Simulation summary

We ran GGA-PBE on tetragonal Pb4Hf2TiSnO12 (I4mm) (remark: doubtful: it includes the strain energy of another functional's geometry) and found that its excess enthalpy over a mechanical mixture of P4mm Pb2HfTiO6 and P4mm Pb2HfSnO6 is -0.113 meV per atom.